According to r²SCAN on r²SCAN+rVV10 geometries, a surface Ru atom (bonded to H and 12 Ru; 2.1 Å below the adsorbate-free surface's top heavy atom; one of 3 alike) beside adsorbed atomic Cl on Ru(0001) with one fcc-bound H atom per top-layer Ru atom (coverage 0.99 per nm²) has a ground-state QTAIM charge of Ru of 0.06 e and a Ru Bader charge (core-hole state, incl. hole charge) of -0.25 e.